Computed values

[transition-state theory on ωB97M-V//PBE0-D3(BJ)] gas-phase reaction WF6 + NH3 → WF5(NH2) + HF (remark: not checked against measurements; the barrier from the reactants' complex may be much higher): log10 of the pseudo-first-order rate constant in s⁻¹ at 100 Pa of co-reactant and 200 °C = -7.2, log10 of the pseudo-first-order rate constant in s⁻¹ at 100 Pa of co-reactant and 300 °C = -5.4, log10 of the pseudo-first-order rate constant in s⁻¹ at 100 Pa of co-reactant and 400 °C = -4.1
[transition-state theory on PBE0-D3(BJ)//ωB97M-V] the gas-phase reaction NbI5 + NH3 → NbI4(NH2) + HI (remark: not checked against measurements; the saddle lies below the separated products; the barrier from the reactants' complex may be much higher): log10 of the pseudo-first-order rate constant in s⁻¹ at 100 Pa of co-reactant and 200 °C = -1.4, log10 of the pseudo-first-order rate constant in s⁻¹ at 100 Pa of co-reactant and 300 °C = -0.8, log10 of the pseudo-first-order rate constant in s⁻¹ at 100 Pa of co-reactant and 400 °C = -0.3